Calculated properties

HISS gives C on Si's site with added F near the interface of nitrided SiO2 on the polar faces of 4H-SiC (4H-SiC (0001) Si-face/SiO2 after nitridation, interface 1, 5.8 Å into the 4H-SiC) (remark: one site in one model; shallow levels aren't counted) a stable charge state at the VBM of 4H-SiC of 1 e and an equilibrium charge state at E_F = E_C in 4H-SiC of -1 e.